1. monoclinic In₂PAs (Cm), (010) surface, 8.5 Å slab: SevenNet-l3i5 (machine-learned potential) surface energy 0.50 J/m^2
2. tetragonal CuRh₅ (P4/mmm), (110) surface, 7.6 Å slab: rev-vdW-DF2 (remark: doubtful: it includes the strain energy of another functional's geometry) surface energy 2.67 J/m^2
3. monoclinic TiRb₂Br₄I₂ (C2/m), (110) surface, 12.4 Å slab: DFT-LDA (remark: doubtful: it includes the strain energy of another functional's geometry) surface energy 0.11 J/m^2
4. monoclinic Mo₂W₃Ge₂Si₈ (C2/m), (110) surface, 7.8 Å slab: GGA-PBEsol surface energy 2.58 J/m^2
5. tetragonal ZnRu₂Y₃ (P4/mmm), (110) surface, 9.6 Å slab: r2SCAN meta-GGA surface energy 1.45 J/m^2
6. tetragonal Zn₂Pt₃V (P4/mmm), (110) surface, 7.8 Å slab: r2SCAN+SOC surface energy 2.13 J/m^2
7. orthorhombic AlPd₂Sr (Pmmn), (010) surface, 13.8 Å slab: PET-MAD-S 1.6 (machine-learned potential) surface energy 1.18 J/m^2
8. hexagonal InAuNi₂ (P6mm), (101̄0) surface, 10.2 Å slab: r2SCAN meta-GGA surface energy 1.28 J/m^2